DFT results

crystal	system	method	remark	result
GaP (F-43m) with C on 3.12% of the P sites (7.7×10²⁰ cm⁻³)	periodic array of neutral dopants, at the undoped r2SCAN lattice, no spin-orbit coupling	LAK on r2SCAN geometries	not checked against measurements	impurity scattering potential for holes (rms matrix element times cell volume) at q = 0.58 Å⁻¹ and 0.27 eV from the valence band edge 30 eV Å³
GaP (space group F-43m) doped with Ge to 1.5×10²¹ cm⁻³ (6.25% substitution of P)	neutral dopants arranged periodically, fixed undoped r2SCAN cell, without spin-orbit interaction	TASK on r2SCAN geometries	not checked against measurements	impurity scattering potential for holes (rms matrix element times cell volume) at q = 0.81 Å⁻¹ and 0.29 eV from the valence band edge 160 eV Å³
P-4m2 GaAlAs$_2$ doped with 1.4×10²¹ cm⁻³ Cd (12.5% of the Al sites)	atomically ordered alloy, neutral dopants on a regular lattice, r2SCAN cell of the dopant-free crystal, SOC off	HSE06 on r2SCAN geometries	not checked against measurements	impurity scattering potential for holes (rms matrix element times cell volume) at q = 0.78 Å⁻¹ and 0.23 eV from the valence band edge 120 eV Å³